Simulation summary

Zn2SbFe3O8 [R-3m, no. 166]
functional: PBEsol
calculated band gap: 0.0 eV

MgIrRuCoC [Pmmm, no. 47]
functional: OFR2
density of states within about 0.2 eV of the Fermi level: 0.636 states/eV per atom

Co4PtPdNi2 [Cmmm, no. 65], at 10 GPa
functional: PBEsol
bulk modulus: 280 GPa

In3P2As [P-4m2, no. 115], P-4m2 ordering, 44% unlike pairs
functional: r2SCAN
volume: 27 Å³ per atom

LiOH [R3m, no. 160]
functional: PBEsol
shear modulus (Hill average): 25.21 GPa
Young's modulus (Hill average): 64.89 GPa
elastic constant C11: 96.08 GPa
elastic constant C12: 44.38 GPa
elastic constant C13: 17.62 GPa

Na3Ba3As2Bi [P-62m, no. 189]
functional: PBEsol
lowest optical phonon at the zone centre (negative if imaginary): 57.63 cm⁻¹

Pb7STe6 [C2/m, no. 12]
functional: PET-OMAD-S (machine-learned potential)
volume: 32 Å³ per atom

Cs2YbBrCl3 [Cmcm, no. 63]
functional: MACE-MPA-0 (machine-learned potential)
bulk modulus: 16 GPa

CrCoPt6 [P4mm]
functional: PBEsol
net moment: 0.0 μB per atom

Sr6IrO [P-31m, no. 162]
functional: SevenNet-l3i5 (machine-learned potential)
shear modulus (Hill average): 8.08 GPa
Young's modulus (Hill average): 22.02 GPa
elastic constant C11: 38.32 GPa
elastic constant C12: 20.41 GPa
elastic constant C13: 15.64 GPa
elastic constant C33: 64.80 GPa

Hf3Zr3Ge2Si [P-62m, no. 189]
functional: HSE06
remark: doubtful: it includes the strain energy of another functional's geometry
energy of formation: -0.7 eV per atom

CoNi2Sn8 [P-1]
functional: r2SCAN
energy of formation: 0.0 eV per atom

SrWF6 [Fm-3m, no. 225], initial space group: Fm-3m
functional: PET-MAD-S 1.6 (machine-learned potential)
energy of formation: -3.1 eV per atom

Ge2SSe [Pmn21, no. 31], (010)-plane biaxial strain: +0.8%
functional: r2SCAN+rVV10
volume: 23 Å³ per atom

PtZrSnSe6 [P-31m, no. 162]
functional: B3PW91
remark: doubtful: it includes the strain energy of another functional's geometry
energy relative to the P312 order: -47.21 meV/atom

TiPtCoCu [Pmmm, no. 47]
functional: MACE-MPA-0 (machine-learned potential)
volume: 13 Å³ per atom

AgCd2InSe4 [I-42m, no. 121]
functional: HSE06
calculated band gap: 1.2 eV

TaCo7 [Fm-3m]
functional: r2SCAN
volume: 12 Å³ per atom

half-Heusler TiPtGe [F-43m], +3.6% shear strain between [001] and [110]
functional: WC
calculated smallest direct gap: 1.683 eV

tetragonal Heusler Rh2CoSb
functional: WC
energy of formation: -0.2 eV per atom

C10H6O6 [C2/c, no. 15], at 1 GPa
functional: r2SCAN+D3(BJ)
lowest optical phonon at the zone centre (negative if imaginary): 61.35 cm⁻¹

HfGe3O8 [P-1, no. 2], P-1 ordering, 41% unlike pairs
functional: HSE06
volume: 10 Å³ per atom

Sr4MgZn3Ge4 [Pmm2, no. 25]
functional: r2SCAN
density of states within about 0.4 eV of the Fermi level: 0.203 states/eV per atom
energy relative to the Imm2 order: 0.788 meV/atom

Al2GeS [I-42d]
functional: PBEsol+D3(BJ)
remark: doubtful: it includes the strain energy of another functional's geometry
energy of formation: -0.4 eV per atom

Cu2CdSiS4 [I-42m, no. 121]
functional: r2SCAN
calculated smallest direct gap: 1.412 eV
experiment: Cu2CdSiS4 (orthorhombic, Pmn21): band gap 2.45 eV

Mo3CrAl2C2 [P3m1, no. 156]
functional: TPSS
calculated band gap: 0.0 eV

NbW4 [I4/m]
functional: PBEsol
lowest optical phonon at the zone centre (negative if imaginary): 144.4 cm⁻¹

α-tetrathiafulvalene (C6H4S4) [P21/c, no. 14]
functional: r2SCAN+D3(BJ)
remark: without LO-TO splitting
top optical phonon: 3225 cm⁻¹

CoPd3 [I4/mmm]
functional: HSE06
calculated band gap: 0.0 eV

Y6NbSe12 [R-3, no. 148]
functional: r2SCAN
density of states within about 0.4 eV of the Fermi level: 0.490 states/eV per atom

MoNi3 [R-3m, no. 166], in the MoPd3 lattice
functional: r2SCAN
bulk modulus: 52 GPa

Al2B2PAs3 [Cm, no. 8]
functional: PBEsol
energy of formation: -0.1 eV per atom